First-principles data

At the HSE06 level, a nearest-neighbor $\mathrm{Na_{Mg}}$–$\mathrm{H_{i}}$ pair in B1 magnesium oxide (charge -1, spin 1/2, about C3v symmetry, nucleus: Mg with 6 O at 2.05 to 2.11 Å, 3.55 Å from the atom with the most spin, mean of 3 alike) (remark: this charge is never the stable one; the isotropic part lacks core polarization) shows a ²⁵Mg isotropic hyperfine coupling constant of -0.53 MHz and an anisotropic ²⁵Mg hyperfine coupling constant b (A∥ = a + 2b) of -0.14 MHz.